* reaction Al(Me-amd)(CH3)* → Al(Me-amd)* + CH3* on Ru(10-15), Me-amd: N,N'-dimethylacetamidinate: rev-vdW-DF2 (remark: this method missed its lab check) forward barrier Ea,fwd, referenced to the adsorbed reactant 0.00 eV